First-principles data

Crystal  Space group  Functional  Remark  Formation energy from the elements [eV per atom]
MnFe2GeN  I4/mcm, tetragonal  r2SCAN meta-GGA  not the ground state; doubtful  -0.09